First-principles data

| Compound | Space group | Theory | Result |
|---|---|---|---|
| Zr2Mn3Ru intermetallic | P63/mmc, hexagonal | r²SCAN | Bader partial charge averaged over Zr sites 1.31 e; Bader partial charge averaged over Mn sites -0.31 e; Bader partial charge averaged over Ru sites -1.70 e |
| Nb6FeCo intermetallic | Pm-3, cubic | r²SCAN | bulk elastic modulus 180 GPa |